Computed values

Crystal & Space group & System & Functional & Remark & Result \\
\hline
Zn3SnPN5 & P21, no. 4 & - & r²SCAN+rVV10 & - & crystallographic density D_x 6.03 g/cc; formation energy with respect to competing phases 1 meV atom⁻¹; cohesion energy 4.02 eV per atom \\
Er4Mg7Ge6 & C2/m & - & DFT-r2SCAN & - & modulus of elasticity in shear 47 GPa; Young's modulus of elasticity 115 GPa \\
Ho2GeO5 & P21/c, no. 14 & - & DFT-r2SCAN & - & modulus of elasticity in shear 53 GPa; Young's modulus of elasticity 139 GPa \\
La32CTe23 & I-4, no. 82 & - & DFT-r2SCAN & - & crystallographic density D_x 6.92 g/cc; formation energy with respect to competing phases 63 meV atom⁻¹; cohesion energy 4.77 eV per atom; density of states at the Fermi level 0.43 per eV per atom \\
BeGa2Al2O7 & P21, no. 4 & - & DFT-r2SCAN & - & volume 8.9 Å³/atom \\
Zr13N15 & P-1, no. 2 & - & DFT-r2SCAN & - & crystallographic density D_x 6.52 g/cc; formation energy with respect to competing phases 2 meV atom⁻¹; cohesion energy 7.09 eV per atom; density of states at the Fermi level 0.23 per eV per atom \\
K2HfO3 & Cmcm, no. 63 & - & DFT-r2SCAN & - & modulus of elasticity in shear 20.6 GPa; Young's modulus of elasticity 54.9 GPa \\
chalcopyrite MgGeP2 & - & - & r²SCAN with spin-orbit coupling & - & r²SCAN spin-splitting energy ΔE at the VBM 0.000 meV; VBM k-linear spin-splitting strength (r2SCAN+SOC) 0.02 eV Å; relative weight of the Rashba component in the r2SCAN valence-band-edge spin texture 0.00 %; r2SCAN spin splitting at the conduction band minimum 0.000 meV; r²SCAN linear spin-splitting constant α_CBM 0.05 eV Å \\
Ti4SnO10 & P-1 & - & r²SCANh & - & calculated minimum direct energy gap 3.20 eV; calculated E_gap with SO coupling 3.20 eV; crystallographic density D_x 4.88 g/cc; formation energy with respect to competing phases 31 meV atom⁻¹ \\
ScHf8TiN12 & P2/m & - & DFT-r2SCAN & - & magnetic moment per atom 0.00 Bohr magnetons per atom \\
Li31Zr16N31 & Cm, no. 8 & - & DFT-r2SCAN & - & formation energy -1.29 eV per atom \\
KPtSn & Pnma & (101) surface & DFT-r2SCAN & on (101), C next to Pt, O to K, Pt and Sn & r2SCAN dissociative adsorption energy of CO2 (adjacent fragments) -0.32 eV \\
K8Hg2In5VTe16 & P-42m, no. 111 & - & r²SCAN+rVV10 & - & crystallographic density D_x 5.23 g/cc; formation energy with respect to competing phases 38 meV atom⁻¹; cohesion energy 2.88 eV per atom \\
Ag3SbS3 & P212121, no. 19 & - & DFT-r2SCAN & - & B_0 30 GPa \\
ordered ZnSn0.5Si0.5As2 & I-42m, no. 121 & (001) face & r²SCAN+rVV10 & may be polar & surface energy per unit area 1.40 J m⁻² \\
KSr2CuO3 & Pmma, no. 51 & - & DFT-r2SCAN & - & calculated minimum direct energy gap 2.78 eV \\
RbKPdTeO5 & P21/m, no. 11 & - & DFT-HSE06 & - & calculated minimum direct energy gap 3.45 eV \\
La5ON4 & I4/m, no. 87 & (100) face & r²SCAN+rVV10 & - & surface energy per unit area 1.10 J m⁻² \\
RuSO4 & Cmcm, no. 63 & (201) face & DFT-r2SCAN & - & surface energy per unit area 0.47 J m⁻² \\
YbPtInGa & Pnma, no. 62 & - & DFT-r2SCAN & - & crystallographic density D_x 11.15 g/cc; formation energy with respect to competing phases 31 meV atom⁻¹; cohesion energy 4.09 eV per atom; density of states at the Fermi level 0.79 per eV per atom \\
InAl4N5 & Cmc21 & - & DFT-HSE06 & - & volume 11.2 Å³/atom \\
BaSr5O6 & C2/m, no. 12 & - & DFT-r2SCAN & - & volume 17.9 Å³/atom \\
PaCo4Sn & R3m & - & DFT-r2SCAN & - & crystallographic density D_x 10.86 g/cc; cohesion energy 4.82 eV per atom; density of states at the Fermi level 0.735 per eV per atom \\
Cu3W2O8 & P-1, no. 2 & - & DFT-r2SCAN & the magnetic order is undecided & magnetic moment per atom 0.08 Bohr magnetons per atom \\
GdMg11FeSi11O36 & P1 & - & DFT-r2SCAN & - & modulus of elasticity in shear 52 GPa; Young's modulus of elasticity 131 GPa \\
CoCu4Ge & P21/m, no. 11 & (001) face & DFT-r2SCAN & - & work function φ 4.49 eV \\
BeSi2C3 & P63/mmc, no. 194 & - & DFT-r2SCAN & - & calculated VBM–CBM gap 0.43 eV \\
ordered Hf0.125Ti0.875N & Fm-3m, no. 225 & (100) face & RPBE & - & RPBE-calculated adsorption energy E_ads for OH -1.43 eV \\
Sr2Gd5Sb3Te4 & I4/mmm, no. 139 & - & DFT-r2SCAN & - & magnetic moment per atom 0.00 Bohr magnetons per atom \\
V3Mn4Al & Pmmm & - & DFT-r2SCAN & - & elongation ratio of the Wulff shape 1.05; degree of flatness of the equilibrium particle shape 1.01; Wulff-averaged surface energy 2.10 J m⁻²; energy of formation of a 5 nm nanocrystal -0.063 eV per atom; Wadell sphericity of the Wulff polyhedron 0.95 \\
Ni3Pt7B & Cmcm, no. 63 & - & DFT-r2SCAN & - & volume 13.7 Å³/atom \\
Nd2MgHfO6 & P21/c, no. 14 & - & DFT-r2SCAN & - & B_0 159 GPa \\